Calculated properties

Formula & Space group & Case & Theory & Remark & Result \\
\hline
Ni$_{8}$Hf & I4/mmm, no. 139 & - & MACE-MPA-0 (machine-learned potential) & - & VRH shear modulus G 77.24 GPa; polycrystalline Young's modulus (Hill) 202.9 GPa; C11 301.0 GPa; C12 92.08 GPa; C13 147.2 GPa; C33 261.1 GPa \\
L10 NiFe & - & - & LDA & - & ΔE$_{f}$ -0.04 eV atom⁻¹ \\
LuLaMgO$_{4}$ & Aem2, no. 39 & - & WC & - & theoretical bandgap energy 3.90 eV \\
CdNi2 & Pnma & - & HSE12s & doubtful: the cell isn't fully relaxed & net spin moment 0.67 μB per atom \\
Sc$_{6}$CN$_{2}$ & C2/m, no. 12 & - & optB88-vdW & - & density of electronic states g(E) within roughly 0.2 eV on either side of the Fermi level 0.637 states/eV per atom \\
MgCa$_{3}$Te$_{4}$O$_{16}$ & C2, no. 5 & - & r2SCAN & - & hole effective mass (harmonic mean over directions) 2.790 m_0 \\
Ag$_{4}$Cu$_{4}$Ru & I4/mmm, no. 139 & - & SOGGA11 & doubtful: it includes the strain energy of another functional's geometry & ΔE$_{f}$ 0.31 eV atom⁻¹ \\
Mg4Pt2GaPb & P-6m2 & on the lattice of Mg4Pt2GaGe & LAK & - & reflectance (589 nm) 47.87 %; n(589 nm) 3.471; Im(ñ) at 589 nm 2.577; n(193 nm) 1.286; Im(ñ) at 193 nm 1.744 \\
Ba2TaO4 & I4/mmm & +0.8% uniaxial strain along [001] & r2SCAN+rVV10 & - & density of electronic states g(E) within roughly 0.2 eV on either side of the Fermi level 0.299 states/eV per atom; strain-induced change in total energy 0.661 meV per atom; longitudinal stress in uniaxial tension (+) or compression (−) 1.377 GPa \\
C3Si7 & Cm & +1.6% biaxial strain in the (001) plane & r2SCAN & - & density of electronic states g(E) within roughly 0.2 eV on either side of the Fermi level 0.091 states/eV per atom; strain-induced change in total energy 6.607 meV per atom; average in-plane stress (tensile positive) 4.692 GPa \\
TiWAl6 & C2/m & -1% uniaxial strain along [100] & WC & - & density of electronic states g(E) within roughly 0.2 eV on either side of the Fermi level 0.237 states/eV per atom \\
HfW2O8 & P-3m1 & - & r2SCAN+D3(BJ) & - & ΔE$_{f}$ -2.69 eV atom⁻¹ \\